HSE06-D3(BJ)//r2SCAN+rVV10 run on bare monoclinic HfO2(-111), reaction SiMe3(NHSiMe3) → SiMe3* + NHSiMe3* (dissociative adsorption), 1.31 nm² surface cell (remark: not checked against measurements) finished: E(pre-reaction complex) − E(surface) − E(gas-phase reactant) = -1.73 eV, reaction energy relative to the separated reactants = -2.53 eV
rev-vdW-DF2//r2SCAN+rVV10 run on Ge(110), with one F on each top Ge atom, etch step (*Ge)(*GeF)2GeF + HCl(g) → (*Ge)(*GeF)GeClF + *GeHF (HCl breaking the Ge-Ge chain bond), 1.36 nm² cell (remark: not checked against measurements) finished: E_ads = E(surface + reactant) − E(surface) − E(reactant) = -0.29 eV, reaction energy from separated reactants to product = 0.46 eV
r2SCAN+rVV10 run on hydroxylated beta-Ga2O3 (010) surface with 5.8 terminal and 5.8 bridging OH groups per square nanometre, reaction O-H* + Sn(iPr)(NMe2)3 → O-Sn(iPr)(NMe2)2* + HNMe2 (first ligand exchange), surface cell area 1.37 nm² (remark: not checked against measurements) finished: adsorption energy before reaction, E(adsorbed) − E(separated) = -1.46 eV, energy of reaction between isolated reactants and isolated products = -1.37 eV, energy of reaction from isolated reactants to isolated products, at the best site identified = -1.57 eV, energy of the adsorbed products relative to the separated reactants, before desorption = -1.84 eV, E_des (product) = 0.47 eV
r2SCAN+rVV10 run on otherwise hydrogen-terminated Si(110) surface, reaction SiHCl3(g) → SiHCl2* + Cl* (dissociative adsorption) at two top atoms that face each other across a trough (bare Si and bare Si), surface cell area 1.25 nm² (remark: not checked against measurements) finished: adsorption energy before reaction, E(adsorbed) − E(separated) = -0.30 eV, reaction energy relative to the separated reactants = -2.18 eV
RPBE//r2SCAN+rVV10 run on Si0.5Ge0.5(100)-(2×1), with one F on each dimer atom, etch step F2(g) → F (on a further Ge) + F (on a further Si), with the surface's Si-Ge and Ge-F parted, and Ge-F formed (the first reaction of F2 near the Si-Si back bond of (*Si)SiF3; once the site has reacted with 2 F2), near the site: one Si atom starts bonded to Si at 2.34, Si at 2.36, Si at 2.38, Ge at 2.40 Å, 1.22 nm² cell (remark: not checked against measurements; one random arrangement of the alloy) finished: E_ads of the reactant prior to reaction (more negative = stronger binding) = 0.19 eV, reaction energy from the separated reactants to the product = -4.95 eV
ωB97M-V//r2SCAN+rVV10 run on hydroxylated rutile SnO2(110) with terminal OH at 4.7 nm⁻² and bridging OH at 4.7 nm⁻², reaction OH* + EtOH → OEt* + H2O (surface group's replacement), surface cell area 1.29 nm² (remark: not checked against measurements; sensitive to the slab's thickness) finished: adsorption energy before reaction, E(adsorbed) − E(separated) = -0.68 eV, energy of reaction between isolated reactants and isolated products = 0.03 eV, energy of reaction from isolated reactants to isolated products, at the best site identified = -0.08 eV, energy of the adsorbed products relative to the separated reactants, before desorption = -0.52 eV, E_des (product) = 0.55 eV
r2SCAN+rVV10 run on β-Si3N4(0001) with 6.0 NH2 and 6.0 NH per nm², etch step (*N)2(*NH)Ge(NH2) + HCl(g) → (*N)2(*NH)GeCl + NH3(g) (HCl replacing NH2; Ge in place of the reacting Si atom), 1.50 nm² cell (remark: not checked against measurements; a proton is already shared or passed in the adsorbed state) finished: E_ads = E(surface + reactant) − E(surface) − E(reactant) = -1.12 eV
HSE06-D3(BJ)//r2SCAN+rVV10 run on SiO2(101) (α-cristobalite, 4.9 single silanols/nm²), reaction La-O-H* + ZrCl4 → La-O-ZrCl3* + HCl (next cycle's ligand exchange; following O-H* + LaCp3 → O-La(C5H5)2* + CpH and then O-La(C5H5)2* + H2O → O-La(C5H5)(OH)* + CpH and then O-La(C5H5)(OH)* + H2O → O-La(OH)2* + CpH; the grafted La is bonded to two O and two OH of the surface), 1.63 nm² surface cell (remark: not checked against measurements; the starting surface has a lower form) finished: E(pre-reaction complex) − E(surface) − E(gas-phase reactant) = -2.34 eV, E(separated products) − E(separated reactants) = -0.95 eV, energy of reaction ΔE_r at the most favourable site studied (reactants and products both separated) = -1.19 eV, reaction energy ΔE_r before product desorption, referenced to the separated reactants = -1.19 eV, energy cost of releasing the product molecule from the surface into the gas phase = 0.25 eV
RPBE//r2SCAN+rVV10 run on otherwise clean InN(10-10) surface, reaction H2O(g) + H* → OH* + H2(g) (exchange with a surface group; the molecule's H atom bonds to the surface group's H atom, and the rest of the molecule stays on the surface) at a surface In atom, surface cell area 1.61 nm² (remark: not checked against measurements) finished: adsorption energy before reaction, E(adsorbed) − E(separated) = -0.42 eV, energy of reaction between isolated reactants and isolated products = -0.12 eV, energy of the adsorbed products relative to the separated reactants, before desorption = -0.09 eV, E_des (product) = -0.03 eV
HSE06-D3(BJ)//r2SCAN+rVV10 run on otherwise clean AlN(11-20), reaction H2O(g) + H* → OH* + H2(g) (exchange with a surface group; the molecule's H atom bonds to the surface group's H atom, and the rest of the molecule stays on the surface) at a surface Al atom, 1.07 nm² surface cell (remark: not checked against measurements) finished: E(pre-reaction complex) − E(surface) − E(gas-phase reactant) = -2.06 eV, E(separated products) − E(separated reactants) = -0.48 eV, reaction energy ΔE_r before product desorption, referenced to the separated reactants = -0.79 eV, energy cost of releasing the product molecule from the surface into the gas phase = 0.31 eV
RPBE//r2SCAN+rVV10 run on AlF3 (amorphous), ligand transfer F* + Zn(C2H5)2 → C2H5* + ZnF(C2H5), which hands C2H5 to a top Al atom (originally bonded to 5 F), surface unit cell of 1.39 nm² (remark: not checked against measurements; one site of one small amorphous model) finished: E_ads of the reactant prior to reaction (more negative = stronger binding) = 0.28 eV, E_rxn, isolated reactants to isolated products = 0.66 eV, ΔE from separated reactants to adsorbed products, prior to desorption = 0.85 eV, reaction energy of the product desorption step = -0.19 eV
RPBE//r2SCAN+rVV10 run on H-terminated 4H-SiC(0001) with one H per surface Si, reaction Si-H* + WF6 → Si-WF5* + HF (ligand exchange on a hydrogen-ended surface), 0.98 nm² surface cell (remark: not checked against measurements; on the hexagonally stacked one of this polytype's two terraces) finished: E(pre-reaction complex) − E(surface) − E(gas-phase reactant) = 0.11 eV, E(separated products) − E(separated reactants) = 2.88 eV, reaction energy ΔE_r before product desorption, referenced to the separated reactants = 3.41 eV, energy cost of releasing the product molecule from the surface into the gas phase = -0.53 eV
r2SCAN+rVV10 run on fluorinated α-Al2O3(0001), with 15.3 F per nm², ligand transfer F* + GaCl3 → Cl* + GaFCl2, which hands Cl to a top Al atom (originally bonded to 3 O and 3 F), 1.37 nm² cell (remark: not checked against measurements) finished: E_ads of the reactant prior to reaction (more negative = stronger binding) = -0.39 eV, overall reaction energy for the lowest-energy surface structure found, separated reactants to separated products = 1.50 eV
ωB97M-V//r2SCAN+rVV10 run on HfF4(100) surface, ligand transfer F* + AlH(CH3)2 → H* + AlF(CH3)2, which hands H to a top Hf atom (originally bonded to 6 F), surface unit cell of 1.52 nm² (remark: not checked against measurements) finished: E_ads of the reactant prior to reaction (more negative = stronger binding) = -1.83 eV, E_rxn, isolated reactants to isolated products = 0.38 eV, ΔE from separated reactants to adsorbed products, prior to desorption = -1.68 eV, reaction energy of the product desorption step = 2.06 eV
rev-vdW-DF2//r2SCAN+rVV10 run on β2 phase of the otherwise clean GaAs(001)-(2×4) surface, reaction AsH3(g) + Cl* → AsH2* + HCl(g) (exchange with a surface group; the molecule's H atom bonds to the surface group's Cl atom, and the rest of the molecule stays on the surface) at a surface Ga atom at the trench's edge, with an H-terminated As neighbour, 2.55 nm² supercell (remark: not checked against measurements) finished: adsorption energy before reaction, E(adsorbed) − E(separated) = -0.56 eV, energy of reaction between isolated reactants and isolated products = 0.43 eV, energy of the adsorbed products relative to the separated reactants, before desorption = 0.12 eV, E_des (product) = 0.30 eV
rev-vdW-DF2//r2SCAN+rVV10 run on hydroxylated wurtzite ZnO(0001), with 5.6 bridging OH per nm², reaction O-SnMe3* + H2O → O-SnMe2(OH)* + CH4 (co-reactant's ligand exchange; following O-H* + SnMe4 → O-SnMe3* + CH4; the grafted Sn is bonded to one O of the surface), 1.08 nm² cell (remark: not checked against measurements; the polar slab has an unscreened field) finished: adsorption energy before reaction, E(adsorbed) − E(separated) = -1.20 eV, energy of reaction between isolated reactants and isolated products = -1.17 eV, energy of reaction from isolated reactants to isolated products, at the best site identified = -1.24 eV, energy of the adsorbed products relative to the separated reactants, before desorption = -1.29 eV, E_des (product) = 0.12 eV
ωB97M-V//r2SCAN+rVV10 run on SrF2(111) surface, ligand transfer F* + Sn(acac)2 → acac* + SnF(acac), which hands acac to a top Sr atom (originally bonded to 7 F), surface unit cell of 1.29 nm² (remark: not checked against measurements) finished: E_ads of the reactant prior to reaction (more negative = stronger binding) = -1.21 eV, E_rxn, isolated reactants to isolated products = 0.18 eV
RPBE//r2SCAN+rVV10 run on Cu(110) surface, no adsorbates or surface termination groups, reaction SiH2Cl2 → SiH2Cl* + Cl* (dissociative adsorption), surface cell area 1.08 nm² (remark: not checked against measurements) finished: adsorption energy before reaction, E(adsorbed) − E(separated) = 0.37 eV, reaction energy at the most stable site found, from separated reactants to product = -0.49 eV
r2SCAN+rVV10 run on β-ZrF4(100) with one extra ZrF4 unit, ligand transfer F* + Sn(acac)2 → acac* + SnF(acac), which hands acac to the added Zr atom (originally bonded to 6 F), surface unit cell of 1.54 nm² (remark: not checked against measurements; crowded by its periodic images) finished: E_ads of the reactant prior to reaction (more negative = stronger binding) = -1.81 eV
RPBE//r2SCAN+rVV10 run on bare InP (110) surface, reaction SiH4(g) → SiH3* + H* (dissociative adsorption; SiH3 goes to the P atom and H to the In atom) at two top atoms that face each other across a trough (bare In and bare P), 1.47 nm² surface cell (remark: not checked against measurements) finished: E(pre-reaction complex) − E(surface) − E(gas-phase reactant) = 0.10 eV, reaction energy relative to the separated reactants = 0.25 eV
rev-vdW-DF2//r2SCAN+rVV10 run on monolayer h-BN, reaction H2O → OH* + H* (dissociative adsorption), 1.35 nm² cell (remark: not checked against measurements) finished: E(pre-reaction complex) − E(surface) − E(gas-phase reactant) = -0.14 eV, reaction energy relative to the separated reactants = 1.06 eV
RPBE//r2SCAN+rVV10 run on Au(111) surface, no adsorbates or surface termination groups, reaction H2 → H* + H* (dissociative adsorption), surface cell area 1.16 nm² (remark: not checked against measurements) finished: adsorption energy before reaction, E(adsorbed) − E(separated) = 0.04 eV, reaction energy relative to the separated reactants = 0.63 eV
HSE06-D3(BJ)//r2SCAN+rVV10 with a ωB97M-V cluster correction run on otherwise H-terminated Ge(001)-(2×1), reaction SiH3CH3(g) → SiH3* + CH3* (dissociative adsorption; SiH3 goes to the Sn atom and CH3 to the Ge atom) at the two atoms of one dimer (bare Ge and bare Sn), surface cell area 2.56 nm² (remark: not checked against measurements) finished: adsorption energy before reaction, E(adsorbed) − E(separated) = -0.59 eV
ωB97M-V//r2SCAN+rVV10 run on bare (110) facet of In0.5Ga0.5As, etch step *GaBr2 + Br2(g) → *GaBr2-Br + Br (on 1 As), where Br is shared with In (Br2 splitting its Br-Br bond; once the site has reacted with 2 Br2), surface unit cell of 1.46 nm² (remark: not checked against measurements; the alloy is an ordered stand-in; the reference surface relaxed to a lower form) finished: E_ads of the reactant prior to reaction (more negative = stronger binding) = -0.14 eV, reaction energy from the separated reactants to the product = -2.50 eV
RPBE//r2SCAN+rVV10 run on bare GaSb(110), reaction PH3(g) → PH2* + H* (dissociative adsorption; PH2 goes to the Ga atom and H to the Sb atom) at two bonded surface atoms (bare Ga and bare Sb), surface cell area 1.58 nm² (remark: not checked against measurements) finished: adsorption energy before reaction, E(adsorbed) − E(separated) = -0.19 eV, reaction energy relative to the separated reactants = 0.51 eV, reaction energy at the most stable site found, from separated reactants to product = 0.17 eV
RPBE//r2SCAN+rVV10 run on bare GaN(10-10), reaction NH3 → NH2* + H* (dissociative adsorption), 0.99 nm² cell (remark: not checked against measurements) finished: adsorption energy before reaction, E(adsorbed) − E(separated) = -1.02 eV, reaction energy relative to the separated reactants = -1.08 eV, reaction energy at the most stable site found, from separated reactants to product = -1.52 eV
r2SCAN+rVV10 run on LiF(100), ligand transfer F* + SiHCl(CH3)2 → H* + SiFCl(CH3)2, which hands H to a top Li atom (originally bonded to 5 F), 1.18 nm² cell (remark: not checked against measurements) finished: E_ads of the reactant prior to reaction (more negative = stronger binding) = -0.35 eV, overall reaction energy for the lowest-energy surface structure found, separated reactants to separated products = 1.20 eV